{"formula": "BaMgS2O8", "sg": "R-3, #148", "case": "at a temperature of 300 K", "xc": "r²SCAN", "median free path (heat carriers) [nm]": 13, "median speed (heat carriers) [km/s]": 2.5, "median lifetime (heat carriers) [ps]": 4.7}
{"formula": "BCAO", "sg": "R-3, #148", "case": "at a temperature of 300 K", "xc": "r2SCAN+U", "median free path (heat carriers) [nm]": 14, "median speed (heat carriers) [km/s]": 2.4, "median lifetime (heat carriers) [ps]": 6.3}
{"formula": "SnZrO4", "sg": "C2/c, #15", "case": "at a temperature of 600 K", "xc": "r²SCAN", "median free path (heat carriers) [nm]": 10, "median speed (heat carriers) [km/s]": 3.4, "median lifetime (heat carriers) [ps]": 2.6}
{"formula": "Sc2MnO4", "sg": "Fd-3m, #227", "case": "at a temperature of 300 K", "xc": "r2SCAN+U", "median free path (heat carriers) [nm]": 100, "median speed (heat carriers) [km/s]": 3.8, "median lifetime (heat carriers) [ps]": 25}
{"formula": "ZrLa2S5", "sg": "Pnma, #62", "case": "at a temperature of 300 K", "xc": "r²SCAN", "median free path (heat carriers) [nm]": 32, "median speed (heat carriers) [km/s]": 2.5, "median lifetime (heat carriers) [ps]": 10}
{"formula": "Sm2Tc2O7", "sg": "Fd-3m", "case": "at 600 K", "xc": "r²SCAN", "median free path (heat carriers) [nm]": 20, "median speed (heat carriers) [km/s]": 3.2, "median lifetime (heat carriers) [ps]": 5.5}
{"formula": "Al2AsP", "sg": "P-4m2, #115", "case": "at a temperature of 600 K", "xc": "r²SCAN", "median free path (heat carriers) [nm]": 170, "median speed (heat carriers) [km/s]": 3.5, "median lifetime (heat carriers) [ps]": 48}
{"formula": "mercury chromium sulfide", "sg": "Fd-3m, #227", "case": "at a temperature of 600 K", "xc": "r²SCAN", "median free path (heat carriers) [nm]": 7.3, "median speed (heat carriers) [km/s]": 2.2, "median lifetime (heat carriers) [ps]": 4.5}
{"formula": "CrLa6Ge2S14", "sg": "P1, #1", "case": "at a temperature of 600 K", "xc": "r²SCAN", "median free path (heat carriers) [nm]": 23, "median speed (heat carriers) [km/s]": 2.6, "median lifetime (heat carriers) [ps]": 7.5}
{"formula": "AuAgK2Te2", "sg": "P-6m2, #187", "case": "at a temperature of 300 K", "xc": "r2SCAN+rVV10", "median free path (heat carriers) [nm]": 24, "median speed (heat carriers) [km/s]": 1.7, "median lifetime (heat carriers) [ps]": 12}
{"formula": "CsMnC3N3", "sg": "Fm-3m, #225", "case": "at a temperature of 300 K", "xc": "r²SCAN", "median free path (heat carriers) [nm]": 8.3, "median speed (heat carriers) [km/s]": 4.3, "median lifetime (heat carriers) [ps]": 2.0}
{"formula": "BiZnCa2Sb", "sg": "Cmc2_1, #36", "case": "at a temperature of 300 K", "xc": "r2SCAN+rVV10", "median free path (heat carriers) [nm]": 20, "median speed (heat carriers) [km/s]": 1.8, "median lifetime (heat carriers) [ps]": 9.4}
{"formula": "Ni2GaSbO6", "sg": "R3", "case": "at 600 K", "xc": "r2SCAN+U", "median free path (heat carriers) [nm]": 29, "median speed (heat carriers) [km/s]": 3.6, "median lifetime (heat carriers) [ps]": 6.6}
{"formula": "Nd3NiAlS7", "sg": "P63", "case": "at 300 K", "xc": "r²SCAN", "median free path (heat carriers) [nm]": 37, "median speed (heat carriers) [km/s]": 2.3, "median lifetime (heat carriers) [ps]": 14}
{"formula": "SrGe2O5", "sg": "P-1, #2", "case": "at a temperature of 300 K", "xc": "r²SCAN", "median free path (heat carriers) [nm]": 23, "median speed (heat carriers) [km/s]": 3.3, "median lifetime (heat carriers) [ps]": 6.2}
{"formula": "AgCO3", "sg": "C2/c, #15", "case": "at a temperature of 300 K", "xc": "r²SCAN", "median free path (heat carriers) [nm]": 15, "median speed (heat carriers) [km/s]": 2.6, "median lifetime (heat carriers) [ps]": 4.8}
{"formula": "Mg2OS", "sg": "Pmmn, #59", "case": "at a temperature of 600 K", "xc": "r²SCAN", "median free path (heat carriers) [nm]": 3.9, "median speed (heat carriers) [km/s]": 3.8, "median lifetime (heat carriers) [ps]": 1.1}
{"formula": "hexagonal gadolinium oxide", "sg": "P-3m1, #164", "case": "at a temperature of 600 K", "xc": "r²SCAN", "median free path (heat carriers) [nm]": 4.4, "median speed (heat carriers) [km/s]": 3.0, "median lifetime (heat carriers) [ps]": 1.8}
{"formula": "Mg3Al2Se6", "sg": "R3", "case": "at 300 K", "xc": "r2SCAN+rVV10", "median free path (heat carriers) [nm]": 74, "median speed (heat carriers) [km/s]": 2.0, "median lifetime (heat carriers) [ps]": 35}
{"formula": "CaAl2P2", "sg": "P63/mmc", "case": "at 600 K", "xc": "r²SCAN", "median free path (heat carriers) [nm]": 17, "median speed (heat carriers) [km/s]": 3.7, "median lifetime (heat carriers) [ps]": 5.0}
{"formula": "NaGe2N3", "sg": "Cmc2_1, #36", "case": "at a temperature of 600 K", "xc": "r²SCAN", "median free path (heat carriers) [nm]": 71, "median speed (heat carriers) [km/s]": 3.8, "median lifetime (heat carriers) [ps]": 17}
{"formula": "Al2SnB2O6F2", "sg": "I4_1/amd, #141", "case": "at a temperature of 300 K", "xc": "r²SCAN", "median free path (heat carriers) [nm]": 46, "median speed (heat carriers) [km/s]": 2.6, "median lifetime (heat carriers) [ps]": 15}
{"formula": "scandium(III) telluride", "sg": "R-3, #148", "case": "at a temperature of 300 K", "xc": "r2SCAN+rVV10", "median free path (heat carriers) [nm]": 49, "median speed (heat carriers) [km/s]": 1.9, "median lifetime (heat carriers) [ps]": 25}
{"formula": "potassium plumbate", "sg": "Cmc2_1, #36", "case": "at a temperature of 300 K", "xc": "r²SCAN", "median free path (heat carriers) [nm]": 9.4, "median speed (heat carriers) [km/s]": 1.9, "median lifetime (heat carriers) [ps]": 4.8}